Calculated properties

Ge-for-W substitution in a freestanding 2H-phase WS2 monolayer
functional: dielectric-dependent range-separated hybrid r²SCAN
highest thermodynamically stable charge state: 1 e
minimum stable charge state: -2 e

sinoite (Si2ON2), P replacing N
functional: HSE06
remark: a further charge may be stable
maximum stable charge state, q_max: 1 e

HfO2 (space group Pca21), Si replacing Hf
functional: r²SCAN with HSE06 band edges
remark: a further charge may be stable
maximum stable charge state, q_max: 0.00 e
lowest thermodynamically stable charge state: -2 e

Dy2O3 (space group Ia-3), Mo replacing Dy, substitutional site 8a, coordination number 6 with O ligands, mean bond length at the site 2.28 Å
functional: r²SCAN with HSE06 band edges
maximum stable charge state, q_max: 3 e

InP, Bi replacing In
functional: HSE06
remark: a further charge may be stable
maximum stable charge state, q_max: 2 e
lowest thermodynamically stable charge state: 0.00 e

wurtzite CdSe, Fe replacing Cd
functional: r²SCAN+rVV10 with HSE06 band edges
remark: this method missed its lab check
maximum stable charge state, q_max: 1 e
lowest thermodynamically stable charge state: 0.00 e

Bi-for-S substitution in a freestanding 2H-phase MoS2 monolayer
functional: HSE06
highest thermodynamically stable charge state: 1 e
minimum stable charge state: -1 e

YAG (Y3Al5O12), interstitial Ta
functional: r²SCAN with HSE06 band edges
remark: a lower state may be missing; a further charge may be stable
maximum stable charge state, q_max: 5 e
lowest thermodynamically stable charge state: -1 e